Calculations on the reaction B-O + H2O → B-OH + H-O of one molecule with one B-O bond in BPSG with an atomic ratio B:P:Si = 3:2:14 (modeled as Si$_{28}$B$_6$P$_4$O$_{75}$) (at one 1.37 Å bond picked for a low transition state, with the attacked B bonded to 3 O, and the leaving O to 1 B and 1 Si at an angle of 123° to the bond, with the molecule beside it, before it reacts) with r2SCAN+rVV10 (remark: the glass is a bond-switching model) yield a B–O distance (attacked atom to leaving atom) of 1.43 Å, a distance of the molecule's oxygen atom from the attacked boron atom of 1.52 Å, a distance d(O–H) between the molecule's O and the H being transferred of 1.01 Å and an O(leaving)–H(transferred) distance of 2.93 Å.